Calculated properties

Y3IrO6 [R-3] by G₀W₀@r2SCAN -> calculated minimum direct gap minus fundamental gap from G0W0, excluding exciton binding 0.00 eV
tetragonal Cl40 Hg1 Tl24 Zn7 [I-4m2, tetragonal] by HSEsol -> E_f -1.12 eV per atom
NiRhP [P4/nmm] by r²SCAN -> surface energy weighted by Wulff facet area fractions 1.75 J m⁻², proportion of the equilibrium particle surface occupied by the dominant facet type 43 %, degree of flatness of the equilibrium particle shape 1, particle elongation (Gibbs–Wulff construction) 1.25, Wulff crystal sphericity 0.95, energy of formation for a particle 5 nanometres in size -0.545 eV per atom
trigonal C1 N2 V6 [P-31m, trigonal], (0001)-oriented surface, slab: large by RPBE -> Ead of H using RPBE -0.84 eV
Cd8Be8O15S [C2] by r2SCANh -> E_f -1.92 eV per atom
Nd3AlSe6 [Cmc21] by r2SCAN+rVV10 -> shear elastic modulus 25 GPa, Young's modulus E 66 GPa
monoclinic Cu16 S7 Se16 Si8 Te1 [Pm, monoclinic] by r2SCANh -> atomic volume 19.9 Å3/atom
hexagonal Sb2Te [P-3m1], (01-13) surface by rev-vdW-DF2 -> specific surface energy 0.44 J m⁻²
Ca2Pd5Cu5 [Pmmm] by r²SCAN -> particle elongation (Gibbs–Wulff construction) 1.08, degree of flatness of the equilibrium particle shape 1.01, surface energy weighted by Wulff facet area fractions 1.40 J m⁻², energy of formation for a particle 5 nanometres in size -0.201 eV per atom, Wulff crystal sphericity 0.97
B11 TiAu [P4/nmm, tetragonal], (001)-oriented surface by GGA-PBEsol -> specific surface energy 1.71 J m⁻²
B4C [Cm] by DD-RSH-CAM -> calculated Eg 4.04 eV; vs expt.: B4C (rhombohedral, R-3m): band gap = 2.1 eV (298 K, listed as direct)
monoclinic Cu1 O8 W2 Y1 [P2/c, monoclinic], no spin by HSE -> E_f -2.29 eV per atom
orthorhombic Hf1 Mo1 N2 [Pmmn, orthorhombic], elements: metals by r²SCAN -> lowest E_f (antisite pair) 0.56 eV
wurtzite GaAs [P63mc], (10-10) surface by r2SCAN+rVV10 -> specific surface energy 0.74 J m⁻²; vs expt.: GaAs (F-43m): surface energy = 0.73 J/m² (single crystal, (110) face, indentation bend fracture)
cubic Co4 Cu1 Ga1 O8 [F-43m, cubic] by r²SCAN -> net magnetic moment μ 0.00 μB/atom
monoclinic C4 Hf2 Ti3 [C2/m, monoclinic], (31-2)-oriented surface by r²SCAN -> WF 3.68 eV
orthorhombic Cu1 Pt2 Ti1 [Pmmn, orthorhombic] by r²SCAN -> atomic volume 14.3 Å3/atom
monoclinic ordered Mg0.25Zn0.75O [Cm, monoclinic] by a fit to the RPA's screening (on r2SCAN's bands) -> range-separation parameter 1.39 Å⁻¹
hexagonal Cu1 Ga1 Hf1 [P63/mmc, hexagonal] by r²SCAN -> shear elastic modulus 81 GPa, Young's modulus E 203 GPa
Cu2MgSiSe4 [Pmn21] by r²SCAN -> lowest E_f (antisite pair) 0.27 eV
BaCa2O3 [P-3m1] by r2SCAN0 -> net magnetic moment μ 0.00 μB/atom
cinnabar-type mercury selenide, (10-12)-oriented surface by r²SCAN -> specific surface energy 0.19 J m⁻²
tetragonal Al1 Cu1 Hg2 S4 [I-42m, tetragonal] by HISS -> calculated bandgap energy Eg from HISS 1.88 eV, calculated smallest vertical gap relative to the band gap Eg, both from HISS 0.00 eV
cubic ordered InAs0.75P0.25 [P-43m, cubic] by r2SCAN+rVV10 -> atomic volume 27.4 Å3/atom